ZnS (F-43m), Frank partial of interstitial type, Burgers vector 1/3⟨111⟩, line along ⟨110⟩, fault plane (111), lowest core structure found, dipole array with cores 19 Å apart; r²SCAN (remark: not checked against measurements); shortest Zn-S bond (at the S core): 2.27 Å; longest Zn-S bond (at the S core): 2.45 Å; S-S bond length (at the S core): 2.07 Å